DFT results

| Formula | Space group | Theory | Remark | Energy of mixing from AlBN2 and AlBP2 in the Imm2 structure [meV/atom] |
|---|---|---|---|---|
| Al₄B₄P₅N₃ | Imm2, no. 44 | PBE+D3(BJ) | doubtful: the cell and its end members may not have kept one structure | 103.0 |